Calculated properties

* freestanding (101)-oriented tetragonal ZrO₂ (P42/nmc) thin film with a thickness of 6 cation layers, indexed on a 3.6 × 3.6 × 5.2 Å cell, bare, doped with 1 La for Zr and 1 interstitial H per 45 Å² cell, dopants in the second cation layer: one-shot HSE06 on r²SCAN+rVV10 orbitals and geometries (remark: the same calculation in r2SCAN+rVV10 missed its lab check) segregation energy relative to the film center (negative if favorable) -0.402 eV per La
* a free-standing (001) film of 6 cation layers cut from monoclinic (P21/c) HfO2, 2×1 cell, bare, doped with 2 La for Hf and 1 O vacancy per 53 Å² cell, dopants in the second cation layer: one-shot HSE06 on r²SCAN+rVV10 orbitals and geometries (remark: the same calculation in r2SCAN+rVV10 missed its lab check; the doped film is only metastable with the dopants in the middle) segregation energy relative to the film center (negative if favorable) -0.388 eV per La